Relaxed structures from a DFT study of interstitial H in amorphous In-Hf-Zn oxide (In:Hf:Zn = 3:1:2)

They can include metastable forms and reference structures, such as a clean host or a free molecule. Learned potentials proposed many of the starting structures, and made any amorphous part.

A periodic cell (HHf10In30O85Zn20, charge +1), relaxed in HSE06:
146
Lattice="12.2939 0 0 0 12.2939 0 0 0 12.2939" pbc="T T T"
In 11.76 1.584 0.081
O 10.004 3.052 0.11
Zn 2.3 8.283 0.191
O 4.024 9.291 0.247
In 6.952 11.159 0.217
In 5.177 2.149 0.384
O 5.024 4.337 0.415
O 8.196 5.236 0.587
O 3.089 1.358 0.687
O 2.044 4.531 0.66
O 11.438 6.669 0.704
In 3.526 11.466 0.71
O 7.234 9.186 0.933
Zn 11.681 10.788 1.02
O 5.477 12.22 1.167
In 8.318 3.232 1.443
In 5.47 7.914 1.471
O 11.111 0.319 1.726
Zn 2.146 2.738 1.659
Zn 9.187 0.124 1.89
O 0.122 2.634 1.861
O 3.878 6.436 1.882
O 1.355 7.837 1.881
O 5.432 2.57 2.417
In 1.937 5.76 2.403
Hf 11.511 7.636 2.505
O 9.48 7.737 2.512
O 2.787 10.758 2.497
O 8.021 1.553 2.615
In 4.98 4.619 2.618
Zn 8.521 6.059 2.566
O 11.625 9.659 2.611
O 6.587 6.35 2.669
Zn 8.264 9.24 2.868
O 8.2 11.125 2.894
Zn 5.896 0.787 3.002
Zn 11.411 4.081 2.999
O 9.458 4.26 2.957
O 2.871 3.971 3.09
In 2.771 8.658 3.219
O 12.287 5.783 3.348
Hf 12.047 1.204 3.387
O 4.828 8.623 3.363
O 2.001 1.277 3.6
Hf 2.494 11.748 4.223
O 0.372 11.785 4.205
O 10.284 0.923 4.293
O 2.325 6.875 4.294
In 8.776 2.351 4.438
O 7.178 3.688 4.447
H 7.558 4.57 4.431
O 4.886 11.935 4.39
O 12.129 2.952 4.472
O 11.785 7.967 4.609
O 7.111 8.996 4.631
Zn 5.42 10.052 4.62
O 5.002 5.169 4.668
In 6.259 7 4.664
O 1.678 9.723 4.66
Hf 11.773 10.015 4.656
Zn 8.841 11.734 4.652
In 2.627 2.909 4.806
O 8.351 6.664 5.199
O 9.838 10.164 5.214
Hf 0.602 6.469 5.439
O 4.423 2.163 5.618
Zn 3.595 6.171 5.599
O 7.835 0.787 5.689
O 2.035 4.898 5.982
In 5.78 3.686 6.059
In 8.602 8.675 6.088
O 3.981 9.474 6.076
O 9.495 3.246 6.229
O 2.42 11.66 6.248
In 5.636 0.444 6.348
In 11.575 2.799 6.432
O 1.596 2.309 6.544
In 9.18 5.314 6.472
O 11.457 5.451 6.46
O 5.157 7.007 6.516
Hf 2.087 9.631 6.723
O 12.288 10.182 6.715
O 1.441 7.642 6.869
O 6.348 10.962 7.144
O 7.061 4.909 7.196
O 10.862 1.118 7.477
In 8.693 1.399 7.598
O 6.399 2.11 7.578
O 9.915 8.108 7.563
In 5.185 8.859 7.599
In 2.432 0.782 7.71
O 4.217 4.226 7.685
Hf 2.122 3.955 7.801
Zn 11.651 11.726 7.791
O 7.314 8.666 7.874
Zn 11.537 8.916 8.094
O 4.404 0.489 8.22
O 0.017 3.481 8.273
In 5.497 5.856 8.393
O 9.481 5.542 8.519
In 11.556 5.506 8.655
O 2.067 9.642 8.776
O 8.731 11.921 8.808
Zn 7.865 4.348 8.937
O 0.91 0.205 8.956
O 2.825 2.516 9.036
Hf 4.923 2.531 8.97
O 4.166 7.388 9.037
Hf 7.201 10.612 8.968
O 1.608 5.367 9.091
O 8.664 2.668 9.24
In 8.672 7.526 9.176
In 2.043 7.486 9.287
O 12.157 7.489 9.322
Zn 11.977 1.85 9.389
O 11.515 10.477 9.399
O 5.25 9.807 9.473
O 7.139 6.232 9.739
O 5.827 4.102 9.825
Zn 4.642 11.753 9.918
O 8.434 9.531 10.239
Hf 1.124 10.89 10.344
O 10.692 0.949 10.619
In 9.926 11.178 10.58
O 6.504 11.707 10.565
O 4.648 1.644 10.732
O 11.548 5.008 10.674
Zn 4.811 8.424 10.743
O 2.963 11.679 10.933
Zn 2.595 1.498 11.041
In 8.766 1.769 11.05
O 0.879 2.493 11.047
In 1.185 4.657 11.135
O 9.575 7.181 11.088
O 2.337 6.691 11.278
In 11.545 8.008 11.309
O 0.996 9.141 11.35
In 6.545 5.197 11.531
O 5.446 6.99 11.879
In 10.103 5.277 12.046
O 0.404 11.818 11.981
O 7.185 2.633 12.093
Zn 8.732 8.662 12.089
O 10.476 9.707 12.119
O 8.749 12.172 12.194
Zn 3.733 5.757 12.291

A periodic cell (HHf10In30O85Zn20, charge +1), relaxed in r2SCAN:
146
Lattice="12.2939 0 0 0 12.2939 0 0 0 12.2939" pbc="T T T"
In 11.766 1.583 0.05
O 10.037 3.042 0.019
Zn 2.297 8.241 0.164
O 4.005 9.279 0.226
In 5.244 2.115 0.4
O 5 4.311 0.433
O 3.137 1.402 0.641
O 2.028 4.517 0.601
O 8.211 5.242 0.586
In 7.039 11.22 0.619
O 11.43 6.643 0.674
In 3.542 11.458 0.701
O 7.271 9.117 0.996
Zn 11.725 10.74 1.027
O 5.409 12.292 1.338
In 8.386 3.233 1.367
In 5.499 7.893 1.416
Zn 2.154 2.755 1.58
O 11.218 0.284 1.723
O 0.157 2.622 1.831
O 3.866 6.464 1.793
O 1.331 7.82 1.835
Zn 9.319 0.199 1.874
In 1.945 5.742 2.338
O 5.625 2.651 2.438
Zn 8.506 5.967 2.545
Hf 11.493 7.596 2.49
O 2.749 10.726 2.465
O 8.209 1.615 2.564
In 4.997 4.675 2.574
O 6.594 6.355 2.63
O 9.473 7.655 2.62
O 11.607 9.625 2.602
O 8.234 11.114 2.71
O 9.582 4.291 2.891
Zn 8.306 9.203 2.899
O 2.909 3.944 3.021
Zn 11.494 4.043 2.953
In 2.771 8.625 3.16
Zn 5.323 1.009 3.286
O 0.024 5.767 3.315
O 4.834 8.583 3.331
Hf 12.098 1.183 3.376
O 2.057 1.21 3.563
O 2.369 6.831 4.247
Hf 2.47 11.673 4.235
O 0.342 11.758 4.236
O 10.33 1.013 4.305
In 8.749 2.456 4.402
O 0.018 2.945 4.448
Zn 8.839 11.813 4.523
O 4.728 11.852 4.45
O 5.008 5.163 4.627
In 6.258 6.997 4.63
O 11.783 7.936 4.6
O 7.088 9.059 4.596
O 1.665 9.667 4.633
Zn 5.373 10.015 4.573
Hf 11.729 9.982 4.646
In 2.632 2.893 4.754
O 7.624 4.114 4.829
O 9.781 10.219 5.113
O 4.62 2.094 5.268
Hf 0.64 6.441 5.376
O 7.823 0.796 5.627
Zn 3.603 6.133 5.604
O 8.152 6.818 5.617
In 5.891 3.66 5.895
O 2.046 4.839 5.936
O 3.992 9.465 6.048
In 9.279 5.167 6.075
In 8.457 8.881 6.199
O 9.627 3.105 6.308
O 11.467 5.407 6.301
O 2.367 11.602 6.265
In 5.727 0.402 6.365
In 11.66 2.599 6.372
O 1.711 2.213 6.527
O 5.123 6.965 6.547
Hf 2.084 9.573 6.692
O 12.283 10.124 6.691
H 7.16 5.831 6.838
O 1.473 7.579 6.849
O 6.521 10.948 7.183
O 6.907 5.002 7.305
O 10.868 1.005 7.514
O 6.428 2.195 7.537
O 4.223 4.107 7.538
In 8.703 1.436 7.577
O 9.832 8.439 7.639
In 5.155 8.852 7.608
In 2.496 0.691 7.75
Hf 2.154 3.897 7.758
Zn 11.71 11.654 7.781
O 7.208 8.635 8.029
Zn 11.56 8.92 8.108
O 4.495 0.473 8.194
O 0.048 3.419 8.195
O 9.505 5.663 8.195
In 11.552 5.452 8.517
In 5.314 5.823 8.527
O 2.049 9.639 8.739
Zn 8.109 4.5 8.906
O 0.925 0.182 8.955
Hf 4.95 2.544 8.957
O 1.628 5.344 9.009
O 2.859 2.469 9.057
O 4.126 7.447 9.074
In 8.683 7.519 9.131
O 8.506 12.179 9.097
O 8.692 2.78 9.199
Hf 7.148 10.618 9.152
O 12.121 7.446 9.26
In 1.996 7.487 9.273
Zn 11.985 1.825 9.359
O 5.156 9.894 9.441
O 11.524 10.474 9.426
O 7.227 6.065 9.741
O 5.402 4.225 9.928
Zn 4.704 11.833 10.043
O 8.491 9.544 10.236
Hf 1.143 10.873 10.335
O 10.721 0.937 10.589
O 11.517 4.988 10.556
In 9.948 11.176 10.639
O 4.78 1.566 10.7
Zn 4.792 8.514 10.759
In 8.732 1.696 10.93
O 6.445 11.466 10.894
O 2.957 11.715 10.927
Zn 2.623 1.52 11.006
O 0.887 2.482 11.005
In 1.168 4.651 11.064
O 9.555 7.163 11.055
O 2.311 6.647 11.243
In 11.528 7.988 11.271
O 1.019 9.076 11.272
In 6.551 5.116 11.53
O 5.459 6.984 11.793
O 7.193 2.718 11.976
In 10.117 5.248 12.001
O 0.405 11.764 11.974
Zn 8.702 8.65 12.067
Zn 3.748 5.733 12.202
O 10.477 9.666 12.152
O 8.791 12.22 12.228

A periodic cell (HHf10In30O85Zn20, charge +1), relaxed in HSE06:
146
Lattice="12.2939 0 0 0 12.2939 0 0 0 12.2939" pbc="T T T"
O 10.052 3.074 0.037
In 11.784 1.577 0.055
Zn 2.288 8.246 0.167
O 4.003 9.277 0.232
In 5.24 2.137 0.392
O 5.017 4.319 0.445
In 7.024 11.21 0.506
O 2.024 4.536 0.608
O 8.224 5.272 0.555
O 3.141 1.397 0.659
O 11.436 6.685 0.655
In 3.527 11.458 0.702
O 7.253 9.143 0.964
Zn 11.692 10.764 1.009
O 5.422 12.26 1.276
In 8.419 3.289 1.397
In 5.486 7.899 1.426
Zn 2.152 2.762 1.593
O 11.18 0.3 1.712
O 0.154 2.613 1.837
O 3.88 6.445 1.814
Zn 9.268 0.218 1.874
O 1.355 7.821 1.856
O 5.536 2.607 2.444
In 1.961 5.751 2.356
Zn 8.514 6.026 2.517
Hf 11.509 7.609 2.485
O 2.755 10.747 2.473
O 8.198 1.671 2.572
In 4.987 4.654 2.579
O 6.594 6.367 2.632
O 9.488 7.701 2.597
O 11.626 9.631 2.594
O 8.211 11.138 2.731
O 9.588 4.365 2.861
Zn 8.288 9.231 2.883
O 2.897 3.952 3.043
Zn 11.488 4.057 2.958
Zn 5.383 0.888 3.172
In 2.771 8.642 3.18
O 0.041 5.775 3.31
O 4.823 8.606 3.319
Hf 12.073 1.182 3.376
O 2.034 1.225 3.593
Hf 2.463 11.687 4.241
O 0.342 11.76 4.228
O 10.298 0.962 4.286
O 2.379 6.845 4.259
In 8.734 2.394 4.448
O 4.742 11.856 4.443
O 12.224 2.927 4.452
Zn 8.838 11.773 4.545
O 5.034 5.142 4.623
In 6.279 6.975 4.631
O 11.799 7.939 4.588
O 7.097 9.021 4.605
O 1.67 9.683 4.642
Zn 5.378 9.999 4.609
Hf 11.741 9.981 4.64
In 2.677 2.88 4.764
O 7.64 4.058 4.857
O 9.792 10.177 5.12
O 4.587 2.107 5.367
Hf 0.648 6.442 5.378
Zn 3.623 6.122 5.593
O 8.178 6.764 5.591
O 7.83 0.769 5.668
In 5.9 3.646 5.907
O 2.052 4.847 5.938
In 9.292 5.13 6.091
O 3.979 9.446 6.068
In 8.51 8.801 6.167
O 9.635 3.081 6.328
O 11.469 5.424 6.317
O 2.375 11.607 6.272
In 5.705 0.422 6.374
In 11.669 2.613 6.394
O 1.7 2.235 6.52
O 5.152 6.96 6.528
Hf 2.078 9.578 6.706
O 12.281 10.127 6.691
H 7.16 5.811 6.834
O 1.464 7.587 6.85
O 6.43 10.945 7.164
O 6.899 4.994 7.306
O 10.901 1.019 7.523
O 6.409 2.191 7.542
In 8.733 1.401 7.595
O 4.215 4.138 7.569
O 9.853 8.366 7.634
In 5.164 8.83 7.599
In 2.486 0.715 7.736
Hf 2.147 3.911 7.762
Zn 11.72 11.656 7.794
O 7.235 8.639 7.972
Zn 11.559 8.919 8.116
O 4.47 0.488 8.208
O 0.047 3.439 8.202
O 9.502 5.617 8.207
In 11.546 5.465 8.533
In 5.318 5.809 8.531
O 2.031 9.618 8.755
Zn 8.091 4.467 8.902
O 0.944 0.183 8.96
O 2.85 2.48 9.044
Hf 4.938 2.548 8.957
O 1.623 5.343 9.03
O 8.597 12.043 8.953
O 4.128 7.422 9.052
In 8.674 7.506 9.123
Hf 7.151 10.596 9.081
O 8.615 2.719 9.223
O 12.133 7.447 9.281
In 2.002 7.471 9.267
Zn 12.005 1.828 9.372
O 5.173 9.852 9.436
O 11.524 10.479 9.433
O 7.228 6.067 9.738
O 5.441 4.218 9.931
Zn 4.694 11.817 10.011
O 8.466 9.526 10.219
Hf 1.137 10.881 10.349
O 10.708 0.955 10.601
O 11.516 4.974 10.563
In 9.911 11.196 10.588
O 4.756 1.589 10.713
Zn 4.786 8.494 10.76
O 6.472 11.513 10.793
O 2.965 11.698 10.939
Zn 2.633 1.518 11.02
In 8.775 1.777 11.013
O 0.895 2.492 11.02
O 9.571 7.178 11.034
In 1.16 4.663 11.078
O 2.32 6.662 11.239
In 11.517 8.034 11.263
O 0.995 9.111 11.32
In 6.55 5.133 11.537
O 5.46 6.982 11.814
O 7.207 2.742 12.036
In 10.129 5.291 12
Zn 8.699 8.665 12.041
O 0.418 11.801 11.978
O 10.456 9.71 12.117
Zn 3.747 5.739 12.223
O 8.766 12.238 12.203

A periodic cell (HHf10In30O85Zn20, charge +1), relaxed in r2SCAN:
146
Lattice="12.2939 0 0 0 12.2939 0 0 0 12.2939" pbc="T T T"
In 11.777 1.546 0.079
O 9.96 2.97 0.122
Zn 2.261 8.283 0.163
O 3.968 9.327 0.223
O 5.026 4.356 0.31
In 5.125 2.131 0.403
In 7.01 11.206 0.352
O 8.117 5.129 0.547
O 2.023 4.52 0.629
O 3.084 1.381 0.678
O 11.408 6.608 0.711
In 3.501 11.473 0.696
O 7.24 9.163 0.927
Zn 11.698 10.728 1.008
O 5.454 12.26 1.215
In 8.174 3.186 1.428
In 5.457 7.964 1.437
Zn 2.128 2.75 1.645
O 11.171 0.276 1.724
O 0.132 2.627 1.842
O 3.868 6.457 1.823
O 1.32 7.838 1.843
Zn 9.266 0.129 1.905
O 5.689 2.713 2.377
In 1.923 5.756 2.365
Hf 11.465 7.602 2.503
O 2.788 10.764 2.498
O 8.008 1.487 2.626
In 5.015 4.707 2.566
O 6.591 6.377 2.608
O 9.449 7.666 2.554
O 11.588 9.633 2.601
Zn 8.28 9.203 2.844
O 8.177 11.101 2.788
O 9.502 4.215 2.864
Zn 6.014 0.835 3.001
O 2.918 3.966 3.044
Zn 11.43 4.061 2.952
Zn 8.518 5.96 2.964
In 2.743 8.662 3.185
O 12.281 5.769 3.34
O 4.815 8.638 3.337
Hf 12.052 1.212 3.391
O 2.026 1.291 3.598
O 10.259 0.956 4.232
O 2.317 6.857 4.25
O 0.364 11.789 4.205
Hf 2.483 11.761 4.218
In 8.765 2.423 4.419
O 12.182 2.969 4.448
O 4.933 12.015 4.366
Zn 5.416 10.116 4.522
O 5 5.182 4.645
In 6.233 7.04 4.601
O 11.762 7.95 4.619
O 7.088 9.062 4.592
O 1.645 9.714 4.63
Hf 11.751 10.008 4.632
Zn 8.807 11.756 4.576
O 7.528 4.024 4.706
In 2.612 2.962 4.808
O 8.349 6.76 5.122
O 9.812 10.204 5.153
Hf 0.598 6.453 5.424
O 7.828 0.779 5.644
Zn 3.593 6.204 5.555
O 4.408 2.244 5.726
In 5.899 3.678 5.921
O 2.144 4.896 6.01
O 3.963 9.56 5.97
In 8.565 8.73 6.078
O 2.396 11.673 6.234
In 5.697 0.453 6.332
O 9.553 3.144 6.312
In 8.857 5.127 6.256
In 11.64 2.862 6.439
O 11.569 5.319 6.416
O 5.11 7.117 6.437
O 1.592 2.336 6.551
Hf 2.073 9.623 6.683
O 12.286 10.17 6.688
O 1.456 7.636 6.841
O 6.389 10.957 7.158
O 6.94 4.907 7.272
O 10.938 1.106 7.476
In 5.163 9.02 7.531
In 8.762 1.41 7.577
O 6.477 2.108 7.584
O 9.875 8.222 7.562
In 2.44 0.783 7.698
Hf 2.149 3.973 7.85
Zn 11.694 11.714 7.763
O 7.248 8.627 7.884
O 4.268 4.295 8.013
Zn 11.527 8.929 8.074
O 4.449 0.515 8.204
O 0.057 3.472 8.339
O 9.393 5.569 8.314
In 5.46 6.048 8.265
In 11.465 5.468 8.581
O 2.078 9.674 8.729
Hf 4.947 2.498 8.91
Zn 7.924 4.323 8.925
O 8.709 11.972 8.873
O 0.934 0.185 8.961
O 2.82 2.468 9.025
O 4.117 7.509 8.994
Hf 7.21 10.62 9.03
O 1.592 5.392 9.089
In 8.645 7.492 9.121
O 8.859 2.696 9.237
O 12.091 7.457 9.248
In 1.988 7.516 9.28
Zn 11.959 1.814 9.35
O 5.215 9.906 9.448
O 11.539 10.469 9.373
O 7.033 6.197 9.678
Zn 4.687 11.83 9.97
O 6.264 3.689 10.071
O 8.45 9.492 10.216
Hf 1.148 10.867 10.316
O 10.77 0.866 10.613
In 9.965 11.104 10.592
O 4.635 1.642 10.705
O 11.481 5.071 10.65
Zn 4.729 8.537 10.7
O 6.535 11.676 10.658
H 6.621 3.072 10.807
O 2.971 11.705 10.911
Zn 2.58 1.504 10.995
In 8.837 1.669 10.999
O 0.87 2.483 11.042
In 1.126 4.65 11.103
O 9.482 7.097 11.075
O 0.99 9.047 11.217
O 2.31 6.681 11.268
In 11.514 7.887 11.268
In 6.54 5.406 11.542
O 5.376 7.098 11.821
O 7.156 2.364 12.042
O 0.459 11.727 12.009
In 10.059 5.188 12.105
Zn 8.71 8.613 12.073
O 10.492 9.603 12.118
Zn 3.688 5.741 12.241
O 8.846 12.111 12.215

A periodic cell (HHf10In30O85Zn20, charge +1), relaxed in HSE06:
146
Lattice="12.2939 0 0 0 12.2939 0 0 0 12.2939" pbc="T T T"
In 11.781 1.543 0.077
O 9.981 2.992 0.107
Zn 2.261 8.289 0.164
O 3.974 9.329 0.232
O 5.039 4.361 0.311
In 6.988 11.205 0.286
In 5.134 2.139 0.403
O 8.136 5.134 0.505
O 2.015 4.545 0.623
O 3.095 1.382 0.689
O 11.405 6.644 0.686
In 3.511 11.476 0.708
O 7.231 9.191 0.918
Zn 11.679 10.745 1.002
O 5.463 12.248 1.189
In 8.239 3.208 1.41
In 5.456 7.968 1.443
Zn 2.128 2.762 1.641
O 11.145 0.288 1.716
O 0.131 2.616 1.843
O 3.885 6.442 1.831
Zn 9.231 0.141 1.902
O 1.345 7.836 1.858
O 5.591 2.685 2.393
In 1.941 5.766 2.374
Hf 11.482 7.604 2.498
O 2.794 10.778 2.506
O 7.998 1.537 2.618
In 5.013 4.696 2.563
O 6.596 6.381 2.611
O 9.467 7.683 2.564
O 11.606 9.629 2.598
O 9.504 4.244 2.847
Zn 8.279 9.22 2.846
O 8.186 11.116 2.828
Zn 5.992 0.83 2.988
Zn 11.431 4.067 2.962
Zn 8.53 5.985 2.957
O 2.901 3.975 3.053
In 2.746 8.674 3.197
O 0.006 5.772 3.329
O 4.808 8.647 3.327
Hf 12.04 1.21 3.387
O 2.007 1.295 3.623
O 10.244 0.941 4.218
O 0.357 11.782 4.197
Hf 2.465 11.761 4.226
O 2.334 6.867 4.254
In 8.757 2.394 4.434
O 4.946 12.008 4.386
O 12.134 2.953 4.454
Zn 5.42 10.102 4.543
O 5.025 5.172 4.634
In 6.251 7.024 4.602
O 11.783 7.944 4.61
O 7.094 9.033 4.604
O 1.653 9.72 4.64
Hf 11.758 9.996 4.633
Zn 8.826 11.741 4.601
O 7.534 3.987 4.728
In 2.634 2.956 4.806
O 8.353 6.734 5.138
O 9.823 10.172 5.166
Hf 0.621 6.452 5.425
Zn 3.615 6.193 5.541
O 7.846 0.771 5.676
O 4.41 2.247 5.715
In 5.897 3.663 5.918
O 2.166 4.896 6.008
O 3.959 9.545 6
In 8.584 8.698 6.073
O 2.391 11.67 6.242
In 5.697 0.453 6.34
O 9.563 3.141 6.312
In 8.824 5.095 6.261
In 11.64 2.866 6.447
O 11.62 5.325 6.442
O 5.136 7.102 6.432
O 1.598 2.344 6.539
Hf 2.07 9.623 6.7
O 12.285 10.163 6.69
O 1.464 7.636 6.845
O 6.365 10.956 7.152
O 6.924 4.889 7.272
O 10.949 1.107 7.471
In 5.172 8.995 7.533
In 8.783 1.391 7.58
O 6.45 2.105 7.574
O 9.872 8.213 7.579
In 2.431 0.792 7.688
Hf 2.14 3.973 7.847
Zn 11.7 11.711 7.774
O 7.258 8.632 7.867
O 4.26 4.293 8.027
Zn 11.525 8.924 8.087
O 4.429 0.518 8.202
O 0.057 3.472 8.335
O 9.388 5.557 8.303
In 5.455 6.031 8.261
In 11.458 5.471 8.583
O 2.057 9.649 8.748
O 8.729 11.934 8.833
Hf 4.934 2.492 8.912
Zn 7.916 4.308 8.919
O 0.945 0.181 8.96
O 2.815 2.467 9.011
O 4.121 7.492 8.978
Hf 7.207 10.614 9.002
O 1.599 5.378 9.108
In 8.632 7.485 9.114
O 8.819 2.662 9.233
In 1.996 7.493 9.268
O 12.104 7.451 9.268
Zn 11.974 1.813 9.36
O 5.222 9.882 9.44
O 11.534 10.473 9.386
O 7.022 6.195 9.672
Zn 4.665 11.807 9.946
O 6.26 3.692 10.074
O 8.434 9.498 10.21
Hf 1.138 10.871 10.332
O 10.755 0.877 10.617
O 11.477 5.042 10.638
In 9.943 11.122 10.572
O 6.523 11.688 10.61
O 4.627 1.659 10.714
Zn 4.728 8.519 10.701
H 6.611 3.081 10.798
O 2.97 11.692 10.931
Zn 2.585 1.501 11.014
In 8.844 1.697 11.018
O 9.493 7.12 11.05
O 0.874 2.489 11.055
In 1.117 4.654 11.105
O 2.329 6.704 11.256
In 11.503 7.935 11.261
O 0.964 9.083 11.271
In 6.538 5.406 11.541
O 5.396 7.1 11.837
O 0.45 11.762 12.005
O 7.17 2.386 12.063
In 10.067 5.229 12.08
Zn 8.702 8.636 12.053
O 10.474 9.638 12.1
O 8.815 12.121 12.198
Zn 3.69 5.747 12.25

A periodic cell (HHf10In30O85Zn20, charge -1), relaxed in r2SCAN:
146
Lattice="12.2939 0 0 0 12.2939 0 0 0 12.2939" pbc="T T T"
In 10.001 5.217 0.004
In 11.718 1.585 0.064
In 6.993 11.152 0.051
O 9.914 2.901 0.158
Zn 2.237 8.295 0.232
O 4.878 4.332 0.31
O 7.958 5.079 0.302
In 5.14 2.14 0.377
O 1.918 4.588 0.72
O 11.448 6.638 0.749
O 3.143 1.426 0.841
O 7.155 9.228 0.907
O 3.713 9.373 0.907
Zn 11.698 10.747 1.009
In 3.511 11.542 0.98
O 5.562 12.232 1.139
In 8.134 3.295 1.475
In 5.376 8.062 1.481
O 11.171 0.298 1.714
Zn 2.079 2.802 1.74
O 3.769 6.556 1.839
Zn 9.277 0.164 1.922
O 0.076 2.67 1.857
O 1.253 7.903 1.939
O 5.931 3.08 2.321
O 9.611 4.687 2.301
O 9.435 7.836 2.418
In 4.95 4.933 2.499
In 1.897 5.81 2.493
Hf 11.479 7.658 2.527
O 6.595 6.511 2.553
O 11.584 9.696 2.632
O 8.059 1.567 2.674
Zn 6.589 0.157 2.847
Zn 11.384 4.143 2.828
O 8.15 11.156 2.819
Zn 8.211 9.254 2.861
O 2.914 11.052 2.907
Zn 8.516 6.162 2.957
O 2.97 3.997 3.082
H 6.132 2.66 3.168
In 2.72 8.851 3.185
Hf 11.924 1.238 3.399
O 12.263 5.774 3.412
O 4.788 8.605 3.5
O 1.755 1.408 3.696
O 10.123 0.647 4.178
O 2.249 7.013 4.31
O 11.39 2.938 4.388
O 0.173 11.856 4.372
O 5.693 11.924 4.396
In 8.856 2.225 4.627
O 7.721 3.929 4.596
O 5.04 5.37 4.562
In 6.227 7.128 4.594
O 11.659 7.944 4.614
O 7.153 9.05 4.621
Zn 5.391 10.088 4.601
Hf 2.221 11.912 4.574
O 1.546 9.759 4.718
Hf 11.672 10.006 4.691
Zn 8.696 11.61 4.72
In 3.13 2.756 4.838
O 8.402 6.691 5.06
O 9.73 10.084 5.203
Zn 3.549 6.236 5.523
Hf 0.515 6.466 5.485
O 3.589 0.731 5.671
In 5.856 3.675 5.673
O 7.947 0.678 5.9
O 1.997 5.085 6.044
In 8.611 8.587 6.129
O 3.837 9.798 6.107
In 8.937 5.083 6.264
In 5.671 0.364 6.37
O 1.571 2.476 6.438
In 11.667 2.897 6.447
O 5.083 7.186 6.42
O 9.532 3.052 6.537
O 11.387 5.341 6.464
O 1.626 11.578 6.615
O 12.074 9.899 6.733
Hf 1.932 9.553 6.781
O 1.309 7.609 6.961
O 6.931 4.905 7.088
O 6.322 10.886 7.202
O 6.031 2.225 7.289
O 11.186 1.029 7.461
In 5.11 9.006 7.545
In 2.515 0.824 7.628
In 9.082 1.136 7.64
O 9.864 7.934 7.647
Zn 12.05 11.648 7.704
Hf 2.066 4.048 7.788
O 4.116 4.3 7.763
O 7.289 8.631 7.854
In 5.426 5.906 8.175
Zn 11.394 8.869 8.228
O 4.451 0.465 8.348
O 12.271 3.487 8.371
O 9.203 5.386 8.48
Zn 7.768 3.995 8.686
In 11.316 5.431 8.701
O 8.93 11.632 8.725
O 2.06 9.615 8.834
O 2.78 2.525 8.933
Hf 4.845 2.584 8.912
O 4.043 7.395 8.879
Hf 7.256 10.549 8.967
O 1.115 0.249 9.148
O 8.373 2.291 9.185
O 1.536 5.354 9.182
In 8.556 7.413 9.221
In 1.96 7.463 9.314
Zn 12.087 1.774 9.381
O 12.043 7.396 9.374
O 11.643 10.472 9.41
O 5.291 9.769 9.544
O 6.016 4.069 9.697
O 6.667 6.678 9.745
Zn 4.645 11.74 9.995
O 8.366 9.473 10.335
Zn 5.211 8.074 10.383
Hf 1.226 10.876 10.404
O 6.574 11.82 10.444
O 10.698 0.934 10.551
In 10.025 11.115 10.575
O 4.516 1.737 10.733
O 11.357 4.933 10.754
Zn 2.577 1.457 11.084
In 8.737 1.693 11.091
O 0.909 2.479 11.106
O 9.48 7.103 11.146
O 3.057 11.616 11.146
In 1.04 4.659 11.174
O 2.205 6.73 11.32
In 6.367 5.283 11.383
In 11.504 7.916 11.352
O 0.933 9.128 11.39
O 5.23 7.038 11.94
O 0.411 11.812 12.013
O 10.47 9.647 12.141
O 7.127 2.325 12.195
Zn 8.716 8.595 12.174
O 8.844 12.086 12.21
Zn 3.57 5.761 12.273
